DFT results

Sn3ZrS8 [R-3m, rhombohedral] was studied in PET-OMAD-S+D3(BJ) (machine-learned potential) (remark: without LO-TO splitting), where its highest Γ-point phonon frequency equals 333 cm^-1.
Within PBEsol, CsCl-type LiAg [Pm-3m, cubic] (remark: without LO-TO splitting) is found to have a highest Γ-point phonon frequency of 337 cm^-1.
Hf2SnBaO6 [Pmm2, orthorhombic] was studied in RPBE, where its electron effective mass m* equals 0.90 m₀.
BeBaS2 [P3m1, trigonal] was studied in PBEsol, where its E_form equals -1.0 eV/atom.
NiAs-type CrSe [P63/mmc] (+3.6% shear strain between [1-100] and [0001]) was studied in PBE (remark: not the ground state), where its magnetic moment per atom equals 1.9 μ_B/atom.
YAl3O6 [R-3] was studied in PBEsol, where its E_form equals -3.2 eV/atom.
WTiGe2Si2 [C2, monoclinic] was studied in SevenNet-l3i5 (machine-learned potential), where its E_form equals -0.3 eV/atom.
Within PET-OMat-S (machine-learned potential), In3Ga3WO12 [R3] (-1% biaxial strain in the (0001) plane) is found to have an atomic volume of 12 Å³/atom.